compound  system  theory  remark  result
reaction Mo((CH3)3CN)2(NH3)* → Mo((CH3)3CN)(NH3)* + (CH3)3CN* on Mo/N-terminated β-Mo2N(001)  -  rev-vdW-DF2  the program warned about an electronic state  breaking Mo-N bond distance at the TS 2.83 Å; rigid-slab imaginary frequency at the first-order saddle point, given as a positive number 121 cm-1; Bader charge on the adsorbate in the transition state (net) -0.85 e; zero-point energy correction to the forward activation energy -0.02 eV
reaction Mo(CH3C(CH2)(CH3)N)* → Mo* + CH3C(CH2)(CH3)N* on Mo/Si-terminated tetragonal MoSi2(110)  -  rev-vdW-DF2  the saddle has no imaginary mode on a rigid slab  breaking Mo-N bond distance at the TS 3.57 Å; Bader charge on the adsorbate in the transition state (net) -1.81 e; zero-point energy correction to the forward activation energy -0.03 eV
the reaction Mo(N(CH3)2)4* → Mo(N(CH3)2)3* + N(CH3)2* on Mo(110) precovered with 4.6 H per nm²  1.75 nm² cell  rev-vdW-DF2  -  breaking Mo-N bond distance at the TS 2.81 Å; rigid-slab imaginary frequency at the first-order saddle point, given as a positive number 76 cm-1; Bader charge on the adsorbate in the transition state (net) -0.88 e; zero-point energy correction to the forward activation energy -0.01 eV